Compound; Functional; Segregation energy relative to the bulk [eV]; ΔΦ_Bn [eV]; Dopant-induced volume change [Å^3]
B for Si in plane 2 (site 1, with 1 Ti and 4 Si as neighbours) at a contact of amorphous Ti0.50Si0.50 on Si, sample 11; r²SCAN (VASP, relaxed); -0.41; 0.06; -15.5
arsenic dopant replacing silicon at site 1 of atomic plane 2 (coordinated by 4 Si) at the interface between silicon and amorphous Ti0.50Si0.50, sample 1; r²SCAN (VASP, relaxed, cutoff ev: 450, datasets: semicore); -0.65; -0.095; 3.72